ScInO3 (space group R-3) was studied in MACE-MPA-0+D3(BJ) (machine-learned potential), where its ΔEf equals -2.67 eV per atom.
Within DFT-PBEsol, Zr4Pd2BiSb5 (space group I-42m, tetragonal) is found to have a ΔEf of -0.59 eV per atom.
Within hybrid DFT (HSE06), Sn2Ge3S2Se3 (space group Cm, monoclinic) (remark: doubtful: it includes the strain energy of another functional's geometry) is found to have a ΔEf of -0.21 eV per atom.
YAgAl (space group P-62m, hexagonal) was studied in DFT (LDA) (remark: doubtful: it includes the strain energy of another functional's geometry), where its ΔEf equals -0.47 eV per atom.
Within r2SCAN+D3(BJ)+SOC, CsSnFBr2 (space group P21/m, monoclinic) (remark: doubtful: it includes the strain energy of another functional's geometry) is found to have a ΔEf of -1.94 eV per atom.
Hf3Cu4Ge2 (space group P-62m, hexagonal) was studied in PET-MAD-S 1.6 (machine-learned potential), where its ΔEf equals -0.47 eV per atom.
Within DFT-PBEsol, NiPt3Ag5 (space group Imm2, orthorhombic) is found to have a ΔEf of 0.06 eV per atom.
Within r2SCAN+D3(BJ)-ATM+SOC, HfZr3Ti4N8 (space group R3m, rhombohedral) (remark: doubtful: it includes the strain energy of another functional's geometry) is found to have a ΔEf of -1.95 eV per atom.
Ta5Mn4Fe (space group P4/mmm, tetragonal) was studied in hybrid DFT (HSE06) (remark: doubtful: it includes the strain energy of another functional's geometry), where its ΔEf equals 0.32 eV per atom.
Within DFT-PBEsol, Zn3CdHgSeTe4 (space group Pm, monoclinic) is found to have a ΔEf of -0.36 eV per atom.
Within hybrid DFT (HSE06), La2InGaO6 (space group P21/c, monoclinic) is found to have a ΔEf of -2.74 eV per atom.
YMoO4 (space group I41/amd) was studied in DFT (LDA) (remark: doubtful: it includes the strain energy of another functional's geometry), where its ΔEf equals -2.78 eV per atom.